{"compound": "Al4N3As", "space_group": "Pmm2", "system": "fixed Ga4N3As cell", "method": "PBE", "remark": "doubtful: the k-mesh, or the interpolation on it, may be too coarse", "density of states within about 0.2 eV of the Fermi level [states/eV per atom]": 0.105}
{"compound": "BAlNP", "space_group": "R3m", "system": "biaxially strained by +2% in the (0001) plane", "method": "PBEsol", "static dielectric constant": 10.1}